Formula; Symmetry; Functional; Remark; Theoretical absorption onset relative to the band gap [eV]; Lowest photon energy with direct absorption coefficient α_dir ≥ 10 μm⁻¹ [eV]; Direct absorption coefficient at 589 nm [per μm]; η_max of an ideal 0.5 μm thick solar cell (direct transitions only) [%]
monoclinic GaCuOS; P2_1/c; r2SCAN shifted to the HSE06 gap; -; 0.03; 2.96; 4.1; 31.8
NaLa6OsI12; R-3; r2SCAN+rVV10 shifted to the HSE06 gap; -; 0.00; 1.18; 6.0; 20.4
Sr2Sb2Se5; Ima2; r2SCAN+rVV10 shifted to the HSE06 gap; -; 0.20; 1.65; 25; 19.6
C24H10Br2F8N4; P-1; r2SCAN+rVV10 shifted to the HSE06 gap; -; 0.15; 3.00; 0.00; 5.5
AlCrSbO6; P42nm; r2SCAN+U shifted to the HSE06 gap; -; 0.19; 2.31; 0.00; 15.7
orthorhombic SnPbCd2K4; Amm2; r2SCAN shifted to the HSE06 gap with spin–orbit coupling; -; 0.29; 1.31; 62; 3.0
monoclinic NbTe3O9; Cc; r2SCAN shifted to the HSE06 gap; -; 0.01; 1.72; 0.00; 22.9
monoclinic InBi2Rb3S6; C2/m; r2SCAN+rVV10 shifted to the HSE06 gap; -; 0.56; 3.16; 0.00; 4.4
Tl3Tb2ErSe6; C2/m; r2SCAN+rVV10 shifted to the HSE06 gap; 4f levels left out; 1.16; 3.42; 0.00; 3.7
CsAuS2; P4/mbm; r2SCAN+rVV10 shifted to the HSE06 gap; -; 0.58; 2.98; 0.00; 8.4
tetragonal PbCsI2Br; I4/mcm; r2SCAN+rVV10 shifted to the HSE06 gap; -; 0.04; 2.84; 0.00; 18.1
rhombohedral CeSrP2; R-3m; r2SCAN+rVV10 shifted to the HSE06 gap; -; 0.38; 1.66; 43; 22.3